rhombohedral La2 N1 O1 [R-3m, #166] by r²SCAN → contrast of the reflectance between polarisations at 633 nm 3 points, mean ε2 of the transitions between bands from 800 to 2500 nm 0.6, mean absorption of a small sphere in water from 700 to 1350 nm 39.0 μm² per μm³, mean absorption of a small sphere in water from 400 to 700 nm 14.4 μm² per μm³